Formula & Symmetry & Case & Method & Remark & Trap level E$_{t}$ − E$_{v}$ (0/+1) [eV] & Trap depth E$_{c}$ − E$_{t}$ (0/+1) [eV] \\
\hline
CdInAsS & R3m & Tb on Cd's site & r²SCAN+rVV10 with HSE06 band edges & 4f levels left out & 0.91 & 0.01 \\